DFT results

With ωB97M-V/SMD//B3LYP-D4, we obtain for the second transition state for H3PO4-assisted hydrolysis of the Si–N bond in the silicon nitride cluster model Si(NH2)3-N(SiH3)2 in aqueous solution (3 further explicit waters, etchant at 1 mol/L, associative path; at this point: 2 H transfers) a Wiberg bond index of the Si–N bond to the leaving group of 0.70, an intrinsic atomic orbital partial charge on the central silicon atom of 1.72 e and an IAO-derived partial atomic charge on the N being displaced of -1.34 e.
Calculations on the second intermediate in the aqueous cleavage of the Si-N bond of SiF-NH at a corner of the cage Si4(NH)6, whose other corners bear H (a cluster model of silicon nitride) by F⁻ (3 further explicit waters, etchant at 1 mol/L, associative path; at this point: adduct) with ωB97M-V/SMD//B3LYP-D4 yield a Wiberg bond index of the Si–N bond to the leaving group of 0.41, an intrinsic atomic orbital partial charge on the central silicon atom of 1.85 e and an IAO-derived partial atomic charge on the N being displaced of -0.98 e.
Calculations on the second intermediate in the aqueous cleavage of the Si-N bond of Si(OSiH3)2(OH)-NHSiH3 (a cluster model of silicon oxynitride) by F⁻ (3 further explicit waters, etchant at 1 mol/L, associative path; at this point: adduct) with ωB97M-V/SMD//B3LYP-D4 yield a Wiberg bond index of the Si–N bond to the leaving group of 0.41, an intrinsic atomic orbital partial charge on the central silicon atom of 1.87 e, an IAO-derived partial atomic charge on the N being displaced of -0.95 e and a Si–F Wiberg index for the newly created bond of 0.48.
With ωB97M-V/SMD//B3LYP-D4, we obtain for the first transition state in the aqueous cleavage of the Si-N bond of SiCl(OH)2-NHSiH3 (a cluster model of nitride with leftover Cl) by water (3 further explicit waters, in pure water, associative path; at this point: Si-O forms) a Wiberg bond index of the Si–N bond to the leaving group of 0.81, an intrinsic atomic orbital partial charge on the central silicon atom of 1.72 e, an IAO-derived partial atomic charge on the N being displaced of -1.19 e and a WBI(Si–O, forming) of 0.17.
With ωB97M-V/SMD//B3LYP-D4, we obtain for TS3 of the aqueous Si(NH2)3-NHSi(NH2)3 + H3PO4 reaction (Si–N cleavage, cluster model of SiN_x) (3 further explicit waters, etchant at 1 mol/L, associative path; at this point: Si-N breaks) a Wiberg bond index of the Si–N bond to the leaving group of 0.13, an intrinsic atomic orbital partial charge on the central silicon atom of 1.77 e and an IAO-derived partial atomic charge on the N being displaced of -1.00 e.
Calculations on the fourth intermediate in the aqueous cleavage of the Si-N bond of Si(NH2)(OH)2-NH2 (a cluster model of silicon nitride) by OH⁻ (3 further explicit waters, etchant at 1 mol/L, associative path; at this point: adduct) with ωB97M-V/SMD//B3LYP-D4 yield a Wiberg bond index of the Si–N bond to the leaving group of 0.39, an intrinsic atomic orbital partial charge on the central silicon atom of 1.80 e and an IAO-derived partial atomic charge on the N being displaced of -0.77 e.
With ωB97M-V/SMD//B3LYP-D4, we obtain for the 2nd TS of Si-N scission in SiBN wet etching (etchant H3PO4, water solvent, cluster model Si(NH2)3-NHBH2) (3 further explicit waters, etchant at 1 mol/L, associative path; at this point: H transfer) a Wiberg bond index of the Si–N bond to the leaving group of 0.48, an intrinsic atomic orbital partial charge on the central silicon atom of 1.76 e and an IAO-derived partial atomic charge on the N being displaced of -0.89 e.
With ωB97M-V/SMD//B3LYP-D4, we obtain for the fifth intermediate in the aqueous cleavage of the Si-N bond of Si(NH2)3-NHSi(OH)3 (a cluster model of silicon nitride) by water (helped by H3PO4) (3 further explicit waters, etchant at 1 mol/L, associative path; at this point: adduct) a Wiberg bond index of the Si–N bond to the leaving group of 0.66, an intrinsic atomic orbital partial charge on the central silicon atom of 1.73 e and an IAO-derived partial atomic charge on the N being displaced of -1.21 e.
With ωB97M-V/SMD//B3LYP-D4, we obtain for the first TS in the Si-N bond-breaking reaction of OH⁻(aq) with the SiCN model cluster Si(OH)3-NHCH3 (3 further explicit waters, etchant at 1 mol/L, associative path; at this point: Si-O forms and H transfer) a Wiberg bond index of the Si–N bond to the leaving group of 0.73, an intrinsic atomic orbital partial charge on the central silicon atom of 1.85 e, an IAO-derived partial atomic charge on the N being displaced of -0.86 e and a WBI(Si–O, forming) of 0.19.
Calculations on the second reaction intermediate of Si–N bond cleavage by H2O, assisted by NH3, in the SiF3-NHSiH3 cluster model of silicon nitride in water (3 further explicit waters, etchant at 1 mol/L, associative path; at this point: adduct) with ωB97M-V/SMD//B3LYP-D4 yield a Wiberg bond index of the Si–N bond to the leaving group of 0.73, an intrinsic atomic orbital partial charge on the central silicon atom of 1.95 e, an IAO-derived partial atomic charge on the N being displaced of -1.19 e and a Si–O Wiberg index for the newly created bond of 0.69.
Calculations on the sixth transition state in the aqueous cleavage of the Si-N bond of Si(NH2)2F-NHSiH3 (a cluster model of silicon nitride) by H3PO4 (1 further explicit water, etchant at 1 mol/L, associative path; at this point: Si-N breaks) with ωB97M-V/SMD//B3LYP-D4 yield a Wiberg bond index of the Si–N bond to the leaving group of 0.06, an intrinsic atomic orbital partial charge on the central silicon atom of 1.89 e and an IAO-derived partial atomic charge on the N being displaced of -1.02 e.
Calculations on the second intermediate in the aqueous cleavage of the Si-N bond of Si(NHSiH3)(OSiH3)(OH)-NHSiH3 (a cluster model of silicon oxynitride) by acid hydrolysis with H3O⁺ (3 further explicit waters, etchant at 1 mol/L, associative path; at this point: adduct) with ωB97M-V/SMD//B3LYP-D4 yield a Wiberg bond index of the Si–N bond to the leaving group of 0.39, an intrinsic atomic orbital partial charge on the central silicon atom of 1.80 e and an IAO-derived partial atomic charge on the N being displaced of -0.93 e.
With ωB97M-V/SMD//B3LYP-D4, we obtain for the first intermediate in the aqueous cleavage of the Si-N bond of Si(NHSiH3)3-NH2 (a cluster model of silicon nitride) by H3PO4 with H3O⁺ (3 further explicit waters, etchant at 1 mol/L, its parts already together, associative path; at this point: adduct) a Wiberg bond index of the Si–N bond to the leaving group of 0.41, an intrinsic atomic orbital partial charge on the central silicon atom of 1.70 e, an IAO-derived partial atomic charge on the N being displaced of -0.76 e and a Si–O Wiberg index for the newly created bond of 0.47.
With ωB97M-V/SMD//B3LYP-D4, we obtain for the third transition state in the aqueous cleavage of the Si-N bond of Si(SiH3)(NH2)2-NHSiH3 (a cluster model of silicon-rich nitride) by HF with H3O⁺ (3 further explicit waters, etchant at 1 mol/L, its parts already together, associative path; at this point: H transfer) a Wiberg bond index of the Si–N bond to the leaving group of 0.62, an intrinsic atomic orbital partial charge on the central silicon atom of 1.45 e and an IAO-derived partial atomic charge on the N being displaced of -1.16 e.
Calculations on the second transition state in the aqueous cleavage of the Si-N bond of Si(NH2)2(OH)-NHSiH3 (a cluster model of silicon nitride) by HF with H3PO4 (3 further explicit waters, etchant at 1 mol/L, its parts already together, associative path; at this point: Si-O forms) with ωB97M-V/SMD//B3LYP-D4 yield a Wiberg bond index of the Si–N bond to the leaving group of 0.76, an intrinsic atomic orbital partial charge on the central silicon atom of 1.86 e, an IAO-derived partial atomic charge on the N being displaced of -1.21 e and a WBI(Si–O, forming) of 0.04.
Calculations on the fourth transition state in the aqueous cleavage of the Si-N bond of Si(OSiH3)2(NH2)-NHSiH3 (a cluster model of silicon oxynitride) by acid hydrolysis with H3O⁺ (3 further explicit waters, etchant at 1 mol/L, associative path; at this point: Si-N breaks) with ωB97M-V/SMD//B3LYP-D4 yield a Wiberg bond index of the Si–N bond to the leaving group of 0.17, an intrinsic atomic orbital partial charge on the central silicon atom of 1.89 e and an IAO-derived partial atomic charge on the N being displaced of -0.98 e.